{"compound": "Ir_3 supported on non-terminated Si(100) with a p(2×2) buckled-dimer structure", "system": "lowest-energy isomer located, incl. any surface reaction", "method": "r2SCAN+rVV10", "remark": "an atom lies within the surface; the lowest form lies wholly beneath the top layer; it reacts with the surface, and a lower structure may well be missing", "Σm_Hirshfeld over the cluster atoms (spin only) [μ_B]": 0.3}